First-principles data

| Formula | Symmetry | Method | Computed energy gap [eV] |
|---|---|---|---|
| tetragonal CaMgCu<sub>2</sub> | #123 | DFT-r2SCAN | 0.00 |
| NbMo2Al | P4/mmm | DFT (LDA) | 0.00 |